Computed values

hybrid DFT (HSE06) gives Ti on Ge's site in alpha-quartz GeO2 (P3121) (net spin 1 μB at charge +1 and 0 μB at charge 0) (remark: the same atoms are lower as another defect; from an extrapolated curve; such values missed their lab check) a reorganisation energy λ for q = +1, starting at the q = 0 equilibrium geometry of 1.05 eV and a Huang–Rhys S of the final charge state +1 after a vertical transition at the geometry of charge state 0 of 28. HISS predicts that substitutional Ge on the Si site neighboring substitutional Mg on the Si site in 4H-SiC (on a hexagonal Si lattice site and a quasi-cubic Si lattice site, respectively, total spin moment 1 μB in the -1 charge state and 0 μB in the -2 charge state) (remark: the pair isn't bound at some charges; such values missed their lab check) has a reorganisation energy λ for q = -1, starting at the q = -2 equilibrium geometry of 0.44 eV, a Huang–Rhys S of the final charge state -1 after a vertical transition at the geometry of charge state -2 of 6.7, an accepting-mode phonon energy ħΩ for charge state -1, along the -1/-2 configuration coordinate of 59 meV, a reorganisation energy λ for q = -2, starting at the q = -1 equilibrium geometry of 0.49 eV, a Huang–Rhys S of the final charge state -2 after a vertical transition at the geometry of charge state -1 of 7.0 and an accepting-mode phonon energy ħΩ for charge state -2, along the -1/-2 configuration coordinate of 64 meV. hybrid DFT (HSE06) gives O on Si's site in diamond cubic Si (Fd-3m) (net spin 1 μB at charge +1 and 0 μB at charge 0) (remark: it has rearranged away from the named sites; a lower electronic state was found; such values missed their lab check) a reorganisation energy λ for q = 0, starting at the q = +1 equilibrium geometry of 0.35 eV. HISS predicts that a vacancy of O in rutile TiO2 (P42/mnm) (net spin 1 μB at charge +1 and 2 μB at charge 0) (remark: depends on the cell's size; such values missed their lab check) has a reorganisation energy λ for q = +1, starting at the q = 0 equilibrium geometry of 1.12 eV, a Huang–Rhys S of the final charge state +1 after a vertical transition at the geometry of charge state 0 of 16, an accepting-mode phonon energy ħΩ for charge state +1, along the +1/0 configuration coordinate of 63 meV and an accepting-mode phonon energy ħΩ for charge state 0, along the +1/0 configuration coordinate of 59 meV. hybrid DFT (HSE06) predicts that substitutional C on the Al site in wurtzite AlN (P63mc, No. 186) (total magnetic moment 1 μB for q = +2 and 0 μB for q = +1) (remark: from an extrapolated curve; such values missed their lab check) has a reorganisation energy λ for q = +2, starting at the q = +1 equilibrium geometry of 2.50 eV. hybrid DFT (HSE06) gives Ge on La's site in hexagonal La2O3 (P-3m1) (net spin 1 μB at charge -2 and 0 μB at charge -3) (remark: one charge is never the lowest (negative U); it has rearranged away from the named sites; such values missed their lab check) a reorganisation energy λ for q = -2, starting at the q = -3 equilibrium geometry of 0.90 eV, a Huang–Rhys S of the final charge state -2 after a vertical transition at the geometry of charge state -3 of 36, an accepting-mode phonon energy ħΩ for charge state -2, along the -2/-3 configuration coordinate of 19 meV, a reorganisation energy λ for q = -3, starting at the q = -2 equilibrium geometry of 0.95 eV, a Huang–Rhys S of the final charge state -3 after a vertical transition at the geometry of charge state -2 of 35 and an accepting-mode phonon energy ħΩ for charge state -3, along the -2/-3 configuration coordinate of 21 meV. DD-r2SCAN gives substitutional C on the Si site neighboring a vacant O site in α-quartz SiO2 (total magnetic moment 0 μB for q = -2 and 1 μB for q = -3, metastable configuration at q = -2) (remark: it has rearranged away from the named sites; an unsure charge correction; from an extrapolated curve; such values missed their lab check) a reorganisation energy λ for q = -3, starting at the q = -2 equilibrium geometry of 4.67 eV. DD-r2SCAN predicts that interstitial N in bixbyite In2O3 (Ia-3) (net spin 1 μB at charge +4 and 0 μB at charge +3, in a metastable form at charge +3) (remark: the same atoms are lower as another defect; such values missed their lab check) has a reorganisation energy λ for q = +4, starting at the q = +3 equilibrium geometry of 1.58 eV, a Huang–Rhys S of the final charge state +4 after a vertical transition at the geometry of charge state +3 of 45, an accepting-mode phonon energy ħΩ for charge state +4, along the +4/+3 configuration coordinate of 32 meV, a reorganisation energy λ for q = +3, starting at the q = +4 equilibrium geometry of 1.93 eV, a Huang–Rhys S of the final charge state +3 after a vertical transition at the geometry of charge state +4 of 45 and an accepting-mode phonon energy ħΩ for charge state +3, along the +4/+3 configuration coordinate of 41 meV. DD-r2SCAN gives substitutional S on the N site neighboring the H interstitial in wurtzite GaN (total magnetic moment 0 μB for q = +2 and 1 μB for q = +1) (remark: one charge is never the lowest (negative U); the pair isn't bound at some charges; from an extrapolated curve; such values missed their lab check) a reorganisation energy λ for q = +1, starting at the q = +2 equilibrium geometry of 0.96 eV and a Huang–Rhys S of the final charge state +1 after a vertical transition at the geometry of charge state +2 of 25. hybrid DFT (HSE06) predicts that substitutional Al on the Hf site neighboring a vacant O site in m-HfO2 (3-fold Hf-coordinated O site, mean distance 2.08 Å, total magnetic moment 0 μB for q = +1 and 1 μB for q = 0) (remark: such values missed their lab check) has a reorganisation energy λ for q = +1, starting at the q = 0 equilibrium geometry of 1.19 eV, a Huang–Rhys S of the final charge state +1 after a vertical transition at the geometry of charge state 0 of 38, an accepting-mode phonon energy ħΩ for charge state +1, along the +1/0 configuration coordinate of 26 meV, a reorganisation energy λ for q = 0, starting at the q = +1 equilibrium geometry of 1.14 eV, a Huang–Rhys S of the final charge state 0 after a vertical transition at the geometry of charge state +1 of 37 and an accepting-mode phonon energy ħΩ for charge state 0, along the +1/0 configuration coordinate of 26 meV. DD-r2SCAN predicts that substitutional N on the O site neighboring a vacant O site in β-Ga2O3 (C2/m, No. 12) (first O site 3-coordinate by Ga, mean 1.91 Å, second O site 4-coordinate by Ga, mean 2.01 Å, spin-only moments 0 μB (charge +1) and 1 μB (charge 0), charge +1 in a higher-lying local minimum) (remark: one charge is never the lowest (negative U); such values missed their lab check) has a reorganisation energy λ for q = +1, starting at the q = 0 equilibrium geometry of 1.94 eV. HISS predicts that substitutional Nb on the In site in cubic InP (F-43m, No. 216) (total magnetic moment 1 μB for q = +1 and 2 μB for q = 0) (remark: such values missed their lab check) has a reorganisation energy λ for q = +1, starting at the q = 0 equilibrium geometry of 0.17 eV, a Huang–Rhys S of the final charge state +1 after a vertical transition at the geometry of charge state 0 of 6.9, an accepting-mode phonon energy ħΩ for charge state +1, along the +1/0 configuration coordinate of 24 meV, a reorganisation energy λ for q = 0, starting at the q = +1 equilibrium geometry of 0.17 eV, a Huang–Rhys S of the final charge state 0 after a vertical transition at the geometry of charge state +1 of 6.7 and an accepting-mode phonon energy ħΩ for charge state 0, along the +1/0 configuration coordinate of 24 meV. hybrid DFT (HSE06) predicts that a vacant Sn site in rutile SnO2 (total magnetic moment 2 μB for q = -2 and 1 μB for q = -3) (remark: one charge is never the lowest (negative U); such values missed their lab check) has a reorganisation energy λ for q = -2, starting at the q = -3 equilibrium geometry of 1.02 eV, a Huang–Rhys S of the final charge state -2 after a vertical transition at the geometry of charge state -3 of 29, an accepting-mode phonon energy ħΩ for charge state -2, along the -2/-3 configuration coordinate of 29 meV, a reorganisation energy λ for q = -3, starting at the q = -2 equilibrium geometry of 1.31 eV, a Huang–Rhys S of the final charge state -3 after a vertical transition at the geometry of charge state -2 of 36 and an accepting-mode phonon energy ħΩ for charge state -3, along the -2/-3 configuration coordinate of 32 meV. hybrid DFT (HSE06) predicts that substitutional vanadium on the Al site in corundum (Al2O3) (total magnetic moment 1 μB for q = +1 and 2 μB for q = 0) (remark: such values missed their lab check) has a reorganisation energy λ for q = +1, starting at the q = 0 equilibrium geometry of 1.19 eV, a Huang–Rhys S of the final charge state +1 after a vertical transition at the geometry of charge state 0 of 14, an accepting-mode phonon energy ħΩ for charge state +1, along the +1/0 configuration coordinate of 77 meV, a reorganisation energy λ for q = 0, starting at the q = +1 equilibrium geometry of 1.28 eV, a Huang–Rhys S of the final charge state 0 after a vertical transition at the geometry of charge state +1 of 15 and an accepting-mode phonon energy ħΩ for charge state 0, along the +1/0 configuration coordinate of 77 meV. DFT (r2SCAN) gives N on O's site in HfSiO4 (I41/amd) (net spin 1 μB at charge +2 and 0 μB at charge +1, in a metastable form at charge +1) (remark: one charge is never the lowest (negative U); the same atoms are lower as another defect; from an extrapolated curve; such values missed their lab check) a reorganisation energy λ for q = +2, starting at the q = +1 equilibrium geometry of 1.09 eV and a Huang–Rhys S of the final charge state +2 after a vertical transition at the geometry of charge state +1 of 23. DFT (r2SCAN) gives S on O's site next to a vacancy of O in wurtzite ZnO (P63mc) (net spin 1 μB at charge +1 and 0 μB at charge 0) (remark: one charge is never the lowest (negative U); such values missed their lab check) a reorganisation energy λ for q = +1, starting at the q = 0 equilibrium geometry of 0.75 eV, a Huang–Rhys S of the final charge state +1 after a vertical transition at the geometry of charge state 0 of 46, an accepting-mode phonon energy ħΩ for charge state +1, along the +1/0 configuration coordinate of 12 meV, a reorganisation energy λ for q = 0, starting at the q = +1 equilibrium geometry of 0.92 eV, a Huang–Rhys S of the final charge state 0 after a vertical transition at the geometry of charge state +1 of 42 and an accepting-mode phonon energy ħΩ for charge state 0, along the +1/0 configuration coordinate of 18 meV. hybrid DFT (HSE06) predicts that the N interstitial in monoclinic ZrO2 (total magnetic moment 1 μB for q = 0 and 0 μB for q = -1, metastable configuration at q = 0) (remark: one charge is never the lowest (negative U); such values missed their lab check) has a reorganisation energy λ for q = 0, starting at the q = -1 equilibrium geometry of 1.51 eV, a Huang–Rhys S of the final charge state 0 after a vertical transition at the geometry of charge state -1 of 43, an accepting-mode phonon energy ħΩ for charge state 0, along the 0/-1 configuration coordinate of 31 meV, a reorganisation energy λ for q = -1, starting at the q = 0 equilibrium geometry of 1.53 eV, a Huang–Rhys S of the final charge state -1 after a vertical transition at the geometry of charge state 0 of 36 and an accepting-mode phonon energy ħΩ for charge state -1, along the 0/-1 configuration coordinate of 39 meV. hybrid DFT (HSE06) predicts that substitutional Fe on the Ga site in zinc blende GaAs (remark: unreliable, as a larger cell changes the relaxation energy greatly; this method missed its lab check on levels) has a Franck–Condon shift for electron capture at charge 0 of 0.10 eV. DD-r2SCAN gives the N interstitial in HfZrO4 (Pc, No. 7) (total magnetic moment 0 μB for q = +1 and 1 μB for q = 0) (remark: a lower electronic state was found; from an extrapolated curve; such values missed their lab check) a reorganisation energy λ for q = 0, starting at the q = +1 equilibrium geometry of 4.27 eV. HISS predicts that the H interstitial in cuprite Cu2O (total magnetic moment 0 μB for q = +1 and 1 μB for q = 0, metastable configuration at q = +1) (remark: such values missed their lab check) has a reorganisation energy λ for q = +1, starting at the q = 0 equilibrium geometry of 0.14 eV, a Huang–Rhys S of the final charge state +1 after a vertical transition at the geometry of charge state 0 of 5.2, an accepting-mode phonon energy ħΩ for charge state +1, along the +1/0 configuration coordinate of 22 meV, a reorganisation energy λ for q = 0, starting at the q = +1 equilibrium geometry of 0.17 eV, a Huang–Rhys S of the final charge state 0 after a vertical transition at the geometry of charge state +1 of 6.3 and an accepting-mode phonon energy ħΩ for charge state 0, along the +1/0 configuration coordinate of 23 meV.